DFT results

DD-RSH-CAM gives a Mn-for-Al substitution (Mn_Al) in cubic ordered AlSb₀.₇₅As₀.₂₅ (P4̄3m) (alloy with an ordered atomic arrangement) (remark: not converged with the cell's size; this method missed its lab check on levels) a zero-phonon energy for electron capture at a centre of charge 0 of 1.32 eV, a reorganization energy for electron capture by the q = 0 defect of 0.16 eV, an average phonon energy ⟨ħω⟩ for electron trapping at a defect of charge 0 of 28 meV, a lower limit of the Huang-Rhys parameter for electron capture at q = 0 of 5.7, a classical energy barrier to non-radiative electron capture by the defect in charge state 0 of 2.07 eV and an emission peak energy for radiative electron capture in charge state 0 of 1.16 eV.

r2SCAN with HSE06 band edges gives Ni in an interstitial position (Niᵢ) in cubic ordered Ga₀.₂₅Al₀.₇₅P (P4̄3m) (alloy with an ordered atomic arrangement) (remark: a lower state may be missing) a zero-phonon energy for electron capture at a centre of charge +1 of 1.61 eV, a reorganization energy for electron capture by the q = +1 defect of 0.16 eV, an average phonon energy ⟨ħω⟩ for electron trapping at a defect of charge +1 of 38 meV, a lower limit of the Huang-Rhys parameter for electron capture at q = +1 of 4.2, a classical energy barrier to non-radiative electron capture by the defect in charge state +1 of 3.29 eV and a full width at half maximum of the emission band at 300 K for electron capture at charge +1 of 0.23 eV.

r2SCAN with HSE06 band edges gives Re on Al's site in luzonite Ga3AlAs4 (P-43m) (an ordered alloy) a zero-phonon energy for electron capture at a centre of charge +1 of 1.27 eV, a reorganization energy for electron capture by the q = +1 defect of 0.08 eV and a full width at half maximum of the emission band at 300 K for electron capture at charge +1 of 0.16 eV.

HSE06 predicts that a Sn-for-Al substitution (Sn_Al) in tetragonal ordered In₀.₅Al₀.₅P (P4̄m2) (remark: a lower state may be missing; a charge may not be stable; this method missed its lab check on levels) has a zero-phonon transition energy for hole capture by the q = 0 defect of 2.08 eV, a structural relaxation energy after a defect of charge 0 captures a hole of 0.35 eV, a mean phonon energy of the q → q + 1 hole-capture transition with q = 0 of 36 meV, a lower bound on the electron–phonon coupling strength (Huang–Rhys S) for hole capture at defect charge 0 of 9.7, a classical barrier for nonradiative hole capture in charge state 0 of 2.18 eV and a photoluminescence peak energy for radiative recombination of a valence-band hole with the defect in charge state 0 of 1.73 eV.

DD-RSH-CAM gives a Sc-for-Si substitution (Sc_Si) in orthorhombic silicon carbodiimide nitride (Aea2) (remark: this method missed its lab check on levels) a zero-phonon energy for electron capture at a centre of charge 0 of 5.88 eV, a reorganization energy for electron capture by the q = 0 defect of 0.73 eV, an average phonon energy ⟨ħω⟩ for electron trapping at a defect of charge 0 of 87 meV, a lower limit of the Huang-Rhys parameter for electron capture at q = 0 of 8.4, a classical energy barrier to non-radiative electron capture by the defect in charge state 0 of 9.16 eV and an emission peak energy for radiative electron capture in charge state 0 of 5.15 eV.

r2SCAN+rVV10 with HSE06 band edges gives Si on S's site in Ge4SeS3 (P-1) (an ordered alloy, on the 2i site with 3 Ge neighbours at a mean 2.44 Å) (remark: a charge may not be stable) a zero-phonon energy for electron capture at a centre of charge -1 of 0.98 eV, a reorganization energy for electron capture by the q = -1 defect of 0.22 eV, an average phonon energy ⟨ħω⟩ for electron trapping at a defect of charge -1 of 26 meV, a lower limit of the Huang-Rhys parameter for electron capture at q = -1 of 8.6, a classical energy barrier to non-radiative electron capture by the defect in charge state -1 of 0.64 eV and a full width at half maximum of the emission band at 300 K for electron capture at charge -1 of 0.26 eV.

HSE06 predicts that Fe on Ge's site in rutile GeO2 (P42/mnm) (remark: this method missed its lab check on levels) has a zero-phonon energy for electron capture at a centre of charge +1 of 3.55 eV, a reorganization energy for electron capture by the q = +1 defect of 0.68 eV, an average phonon energy ⟨ħω⟩ for electron trapping at a defect of charge +1 of 77 meV, a lower limit of the Huang-Rhys parameter for electron capture at q = +1 of 8.8, a classical energy barrier to non-radiative electron capture by the defect in charge state +1 of 3.06 eV and an emission peak energy for radiative electron capture in charge state +1 of 2.88 eV.

DD-RSH-CAM predicts that an As-for-Mg substitution (As_Mg) in tetragonal ordered Mg₀.₅Zn₀.₅Se (P4̄m2) (alloy with an ordered atomic arrangement) has a zero-phonon transition energy for hole capture by the q = 0 defect of 2.38 eV, a structural relaxation energy after a defect of charge 0 captures a hole of 1.04 eV, a mean phonon energy of the q → q + 1 hole-capture transition with q = 0 of 16 meV, a lower bound on the electron–phonon coupling strength (Huang–Rhys S) for hole capture at defect charge 0 of 65.1, a classical barrier for nonradiative hole capture in charge state 0 of 0.43 eV and a photoluminescence peak energy for radiative recombination of a valence-band hole with the defect in charge state 0 of 1.34 eV.

HSE06 predicts that a Nb-for-Ga substitution (Nb_Ga) in cubic ordered Ga₀.₈₇₅Al₀.₁₂₅As (F4̄3m) (alloy with ordered site occupancy, 4a crystallographic site with 4 adjacent arsenic atoms, 2.46 Å away on average) has a zero-phonon energy for electron capture at a centre of charge +1 of 1.15 eV, a reorganization energy for electron capture by the q = +1 defect of 0.11 eV, an average phonon energy ⟨ħω⟩ for electron trapping at a defect of charge +1 of 27 meV, a lower limit of the Huang-Rhys parameter for electron capture at q = +1 of 4.0, a classical energy barrier to non-radiative electron capture by the defect in charge state +1 of 2.48 eV and an emission peak energy for radiative electron capture in charge state +1 of 1.04 eV.

DD-RSH-CAM predicts that a Rh-for-Mo substitution (Rh_Mo) in 3R-molybdenum disulfide (R3m) has a zero-phonon energy for electron capture at a centre of charge 0 of 0.70 eV, a reorganization energy for electron capture by the q = 0 defect of 0.11 eV, an average phonon energy ⟨ħω⟩ for electron trapping at a defect of charge 0 of 23 meV, a lower limit of the Huang-Rhys parameter for electron capture at q = 0 of 4.8, a classical energy barrier to non-radiative electron capture by the defect in charge state 0 of 0.78 eV and an emission peak energy for radiative electron capture in charge state 0 of 0.59 eV.

r2SCAN+rVV10 with HSE06 band edges gives a Re-for-Mg substitution (Re_Mg) in cubic ordered Mg₀.₇₅Cd₀.₂₅Te (P4̄3m) (alloy with an ordered atomic arrangement) a zero-phonon energy for electron capture at a centre of charge +2 of 2.13 eV, a reorganization energy for electron capture by the q = +2 defect of 0.19 eV, an average phonon energy ⟨ħω⟩ for electron trapping at a defect of charge +2 of 25 meV, a lower limit of the Huang-Rhys parameter for electron capture at q = +2 of 7.7, a classical energy barrier to non-radiative electron capture by the defect in charge state +2 of 4.91 eV and a full width at half maximum of the emission band at 300 K for electron capture at charge +2 of 0.24 eV.

HSE06 gives a vanadium-for-Sc substitution in cubic scandium oxide (at the 24d position, 6 × O at ⟨d⟩ = 2.12 Å) (remark: this method missed its lab check on levels) a zero-phonon energy for electron capture at a centre of charge +1 of 3.11 eV, a reorganization energy for electron capture by the q = +1 defect of 1.21 eV, an average phonon energy ⟨ħω⟩ for electron trapping at a defect of charge +1 of 79 meV, a lower limit of the Huang-Rhys parameter for electron capture at q = +1 of 15.4, a classical energy barrier to non-radiative electron capture by the defect in charge state +1 of 0.75 eV and an emission peak energy for radiative electron capture in charge state +1 of 1.90 eV.